First-principles data

r2SCAN gives MnP4(010) surface (Cc, #9) (spin-paired calculation) a γ_surf of 1.6 J/m^2.
r2SCAN gives Mn5Ga(111) surface (C2/m, #12) a γ_surf of 1.7 J/m^2.
r2SCAN gives CsCl-type YPd(211) surface a γ_surf of 1.2 J/m^2.
r2SCAN predicts that Y3MnCo8(0001) surface (R-3m, #166) has a γ_surf of 1.5 J/m^2.
r2SCAN gives the (411) surface of Er3Cu3Sb4 (I-43d) a γ_surf of 1.1 J/m^2.
r2SCAN predicts that Ni5Pd2(120) surface (Ibam, #72) has a γ_surf of 1.8 J/m^2.
r2SCAN predicts that the (112) surface of Ti5VRh6 (Immm) has a γ_surf of 2.3 J/m^2.
r2SCAN+rVV10 gives MgZn2In(111) surface (P4/mmm, #123) a γ_surf of 0.7 J/m^2.
r2SCAN predicts that TaGe2(102) surface (Pnma, #62) has a γ_surf of 1.3 J/m^2.
r2SCAN predicts that MnZn13(31-1) surface (C2/m, #12) (remark: perhaps lowered by a distortion) has a γ_surf of 0.8 J/m^2.
r2SCAN+rVV10 predicts that the (011) surface of MgC20N2F28 (P-1) has a γ_surf of 0.1 J/m^2.
r2SCAN+rVV10 predicts that the (102) surface of SrIBr (Pnma) has a γ_surf of 0.4 J/m^2.
RPBE predicts that the (100) surface of CoIn3 (P42/mnm) (no spin) has a γ_surf of 0.6 J/m^2.
r2SCAN predicts that Cu2Ga2TeS3(101) surface (C2, #5) has a γ_surf of 0.5 J/m^2.
r2SCAN predicts that the (0001) surface of Ti3SnN2 (P63/mmc) has a γ_surf of 1.5 J/m^2.
r2SCAN predicts that the (100) surface of Mg15NiS16 (Im-3m) has a γ_surf of 0.5 J/m^2.
r2SCAN gives wurtzite AlN(21-30) surface a γ_surf of 2.5 J/m^2.
r2SCAN predicts that BaPd2SnSb(11-2) surface (P21/m, #11) has a γ_surf of 0.7 J/m^2.
r2SCAN predicts that the (100) surface of Sr2La2MgTi3O12 (P1) has a γ_surf of 1.3 J/m^2.
r2SCAN predicts that Hf2AlN MAX phase(20-21) surface has a γ_surf of 1.9 J/m^2.
r2SCAN+rVV10 predicts that the (100) surface of In3PS3 (Pmn21) has a γ_surf of 0.6 J/m^2.
r2SCAN predicts that the (0001) surface of YInSe3 (R3m) (remark: may be polar) has a γ_surf of 0.1 J/m^2.
r2SCAN gives V5Si3(102) surface (I4/mcm, #140) a γ_surf of 2.6 J/m^2.
r2SCAN predicts that K5CuSb2(10-11) surface (R-3m, #166) has a γ_surf of 0.3 J/m^2.
r2SCAN predicts that the (102) surface of ScCoAl (Amm2) has a γ_surf of 1.8 J/m^2.
r2SCAN+rVV10 predicts that LaOS(311) surface (Cmce, #64) has a γ_surf of 0.9 J/m^2.
r2SCAN predicts that FeCo2(001) surface (P4/mmm, #123) has a γ_surf of 2.8 J/m^2.
r2SCAN predicts that the (10-11) surface of Nb2Mn3Co (P63/mmc) has a γ_surf of 2.5 J/m^2.
r2SCAN gives GdRu2B2(110) surface (Fddd, #70) a γ_surf of 2.0 J/m^2.
r2SCAN gives BiScO4(131) surface (Cmmm, #65) a γ_surf of 0.9 J/m^2.
r2SCAN predicts that Sr2SiS4(011) surface (P21/m, #11) has a γ_surf of 0.3 J/m^2.
r2SCAN+rVV10 gives the (010) surface of CuAsTe (Pnma) a γ_surf of 0.5 J/m^2.